## gas-phase reaction Sn(CH₃)₄ + CH₃SH → Sn(CH₃S)(CH₃)₃ + CH₄
ωB97X-D3(BJ) results
d(Sn-C) for the reacting bond of reactant 1: 2.14 Å
first-reactant Mayer bond order for the Sn–C bond that undergoes reaction: 1.02
q(Sn) (Hirshfeld, reactant 1): 0.52 e
H–S bond length (reacting bond, second reactant): 1.34 Å
MBO of the reacting H–S bond in reactant 2: 0.98

## decomposition of chemisorbed or physisorbed CH₂CC to surface-bound CHCC and H on Al/Ru-terminated RuAl(110)
r2SCAN+rVV10//rev-vdW-DF2 results
remark: the same calculation in rev-vdW-DF2 missed its lab check; the slab's lower magnetic state isn't used
activation barrier relative to the adsorbed reactant: 0.41 eV

## H at the Σ5 (210)[001] symmetric tilt grain boundary in fcc Au, most stable site, one solute atom per 0.76 nm²
r2SCAN meta-GGA results
minimum H-Au distance from the solute: 1.78 Å
H solute charge from Bader analysis: -0.03 e
hydrogen solute atomic volume from Voronoi analysis: 12.9 Å3

## near-interface oxygen vacancy in a-La₂O₃/a-HfO₂, d = 2.3 Å from interface 1 into a-HfO₂, local coordination 3 × Hf
r2SCAN meta-GGA results
remark: one site in one model; not converged with the cell's size; a lower structure may be missing; the same calculation in HSE06 missed its lab check
+2/+1 CTL referenced to the VBM of amorphous La₂O₃: 2.53 eV

## reaction Ru(PhEt)(chd)* + O* → Ru(cyclo[C(CH2CH2)CHCHCHCHCH])(chd)* + OH* on Ru(10-15), PhEt: ethylbenzene, chd: 1,3-cyclohexadiene
harmonic transition-state theory on rev-vdW-DF2 results
remark: this method missed its lab check on barriers; a bond is so stretched that an adsorbate may be little more than its pieces
base-10 logarithm of the per-site reverse rate constant in s⁻¹ at 300 °C and unit coverages: 1.7

## hydrolytic cleavage of the zirconium–oxygen bond of the ZrO₂ model compound Zr(OH)₃-OZr(OH)₃ facilitated by aqueous NH₃, hydrolytic pathway, 1 M etchant, 3 added explicit waters
r2SCAN-D4/SMD//B3LYP-D4 results
remark: this method missed its lab check; includes the metal's uptake of water; the metal may hold too few waters; forms with a further bridge, which can be much lower, were left out
Gibbs free energy of the reactant complex relative to the separated reactants at 25 °C: -91.7 kJ/mol
relative free energy of the product complex (PC) at 25 °C, with the sum of the isolated reactants set to zero: -51.6 kJ/mol

## bilayer of HfSSe (Se-Hf-S from the bottom) on HfSSe (S-Hf-Se from the bottom) sliding from AbC AbC to AbC BcA stacking, stacking sequence read from the bottom up, capital letters denote anions
DFT-LDA results
remark: not checked against measurements
lattice constant a (taken from the isolated layer and kept fixed): 3.618 Å
E_b for sliding from AbC AbC stacking: 44.29 meV per unit cell
areal sliding energy barrier out of AbC AbC stacking: 3.906 meV/Å²
sliding barrier starting from the AbC BcA stacking configuration: 1.73 meV per unit cell
maximum interlayer shear stress for sliding out of AbC AbC stacking: 711 MPa

## amorphous In-Ga oxide (In:Ga = 2:1), O atom (bonded to 1 In and 2 Ga; 2.70 Å from the defect) at an O vacancy holding two H (charge 0; as two H on metals; the missing O was bonded to 2 In and 2 Ga; nearest metals In at 1.9 Å, Ga at 2.1 Å, In at 2.1 Å, Ga at 2.9 Å and Ga at 3.4 Å)
LAK on r2SCAN geometries results
remark: such values missed their lab check; a learned potential made the glass; includes a lasting rearrangement of the glass
oxygen-17 quadrupolar coupling C_Q: -4.39 MHz